formula & space group & case & theory & remark & result \\
\hline
Ti3Ga & Pm-3m & (111) surface, 9.2 Å film & HSE & - & work function 4.3 eV \\
SeS₇ & P1, No. 1 & - & LDA & doubtful: it includes the strain energy of another functional's geometry & energy of mixing from Se and S in the C2221 structure 11.15 meV/atom \\